Simulation summary

We ran rev-vdW-DF2 on CH3OH adsorbed on the (111) face of rhodium with an existing adlayer of 1.9 EtCp/nm² (lateral cell area: 1.57 nm²) and found that its longest C-H bond length in the adsorbate is 1.11 Å, its carbon–oxygen bond length in the adsorbate is 1.43 Å and its oxygen–hydrogen bond length in the adsorbate is 0.99 Å.